Computed values

| Crystal | Space group | Theory | Result |
|---|---|---|---|
| WCrP | Pnma, No. 62 | DFT (r2SCAN) | C44 165 GPa; C55 86.4 GPa; C66 154 GPa |
| Ni₈Rh₆Pt | P1̄, No. 2 | DFT (r2SCAN) | density of states at the Fermi energy 1.01 per eV per atom |